Q: What does r2SCAN+rVV10 give for AgSbS2 (silver antimony sulfide) [Pnma]?
A: The vibrational entropy (50 K) is 30.4 J/(mol K), the vibrational entropy (100 K) is 66.4 J/(mol K), the vibrational entropy (200 K) is 120.0 J/(mol K), the vibrational entropy (298 K) is 156.4 J/(mol K), the vibrational entropy (600 K) is 224.0 J/(mol K) and the vibrational entropy (1000 K) is 274.4 J/(mol K).
In the lab, AgSbS2 (phase not stated) shows a standard entropy of 175.1 J/(mol K) (298 K, EMF).

Task: estimate the HSE06+SOC result for electron carriers in S1 Se4 Zn5 [P3m1].
Answer: highest power factor over relaxation time (300 K) 1.5 ×10¹⁰ W/(m K² s), highest power factor over relaxation time (600 K) 3.7 ×10¹⁰ W/(m K² s) and highest power factor over relaxation time (900 K) 6.3 ×10¹⁰ W/(m K² s)

Task: estimate the r2SCAN+rVV10 result for CoGe2 (110) [Cmce] on top of InGaP2 (100) [P-4m2] [zincblende (110)] (remark: this method failed a lab check: work of separation).
Answer: work of separation 1.51 J/m²

Q: What does r2SCAN with HSE06 band edges give for Cr incorporated on the In sublattice (Cr_{In}) in brownmillerite barium indate (at (0.25, 0.56, 0.03) on the 4b Wyckoff position) (remark: further charges may be stable)?
A: The transition level above valence band (+3/+2) is 0.26 eV.

Q: What does r²SCAN give for Al2CS [P-4m2]?
A: The largest Pockels coefficient is 0.42 pm/V, the largest n3r is 6.60 pm/V and the largest n3r over the permittivity along the field is 0.68 pm/V.

Q: What does r2SCAN+rVV10 give for Cs2K3AuP2 [P63/mmc]?
A: The field gradient Vzz (Au) is -62.1 ×10²¹ V/m² and the field gradient's asymmetry (Au) is 0.00.

Task: estimate the r2SCAN+rVV10 with HSE06 band edges result for K incorporated on the Ba sublattice (K_{Ba}) in Ba2 Ga1 Ge1 N1 [P2_1/m] (Wyckoff position 2e (0.19, 0.25, 0.38), at the chemical potential limit most favorable to the defect).
Answer: formation energy with Fermi level in mid gap 0.74 eV

Task: estimate the HSE06+SOC result for Mg1 P2 [Cmce].
Answer: undoped Seebeck coefficient with scattering by density of states (600 K) -1029 μV/K

Q: What does r²SCAN give for the 197Au Mössbauer spectrum of SrMgAuGa2 [Imm2]?
A: The quadrupole splitting (Au) is 1.91 mm/s, the field gradient Vzz (Au) is 17.6 ×10²¹ V/m² and the field gradient's asymmetry (Au) is 0.35.

Task: estimate the r2SCAN+SOC result for K3RuO4F [I4/mcm].
Answer: orbital moments (spins along c, Ru) -0.051 μB, orbital moments (spins along c, O) 0.005 μB, orbital moments (spins along a, Ru) -0.044 μB and orbital moments (spins along a, O) 0.006 μB

Task: estimate the HSE06+SOC result for hole carriers in inverse perovskite Sr3GeO [Pnma].
Answer: highest power factor over relaxation time (900 K) 33 ×10¹⁰ W/(m K² s)

Q: What does r2SCAN with HSE06 band edges give for a Ga self-interstitial (Ga_{i}) in Ga2 Ge1 O5 [Cmcm] (in the growth limit that most favours this defect)?
A: The formation energy with Fermi level in mid gap is -0.41 eV.

Task: estimate the r2SCAN+SOC result for Mn3 Ni5 [Cmmm].
Answer: magnetic anisotropy constant 0.15 MJ/m³, magnetic anisotropy energy 0.022 meV per magnetic atom, magnetic anisotropy field 0.50 T, magnetic hardness parameter 0.58 and bound on the energy product 113 kJ/m³

Task: estimate the r2SCAN+SOC result for Co2 Cu1 Hf4 Ir1 [R-3m].
Answer: magnetic anisotropy constant 0.070 MJ/m³ and magnetic anisotropy energy 0.029 meV per magnetic atom

Q: What does PBEsol on HSE06 bands+SOC give for electron carriers in HfZrO4 (HZO) [Cmmm] (remark: The power factor isn't converged with the carriers' mesh of wavevectors)?
A: The highest phonon energy is 96 meV.

Q: What does r2SCAN with HSE06 band edges give for Sb incorporated on the Sn sublattice (Sb_{Sn}) in O6 Sn1 Ti2 [P-31m] (in the growth limit that most favours this defect)?
A: The formation energy with Fermi level in mid gap is -0.93 eV.